DFT results

crystal; symmetry; functional; result
LaRuSiO5; P-1; DFT (r2SCAN); "largest atom-resolved magnetic moment 1.00 μ_B; magnetic polarization J 0.00 T; energy gain of the FM state over the most stable alternative spin configuration -4 meV per magnetic atom"
WCu3O5; C2/m; r2SCAN+U; V/N 13.7 Å³ per atom
Sc2SrSiO6; Pnma; DFT (r2SCAN); calculated minimum direct band gap 5.08 eV
Ni3WP5; Imm2; r2SCAN+rVV10; net magnetization 0.00 μ_B/atom
AgCsI2; Cmcm; DFT (r2SCAN); bulk elastic modulus 15 GPa
HgBaGe2O6; P1; DFT (r2SCAN); V/N 15.2 Å³ per atom
Ga2Mg3O4; P1; DFT (r2SCAN); V/N 14.9 Å³ per atom
NiTiAs2; P-3m1; r2SCAN+rVV10; E_f -0.69 eV atom⁻¹
V3In2Sn5; C2/m; DFT (r2SCAN); "ρ 7.41 g/cc; energy relative to competing phases 37 meV per atom; cohesive energy (E_coh) 3.56 eV atom⁻¹; D(E_F) 0.41 per eV per atom"
Ti3MgO4; P-1; r2SCAN+U; "ρ 4.50 g/cc; energy relative to competing phases 48 meV per atom"
UFe2O6; P-31m; r2SCAN+U; net magnetization 0.00 μ_B/atom
MgY2O4; Pbam; DFT (r2SCAN); V/N 12.3 Å³ per atom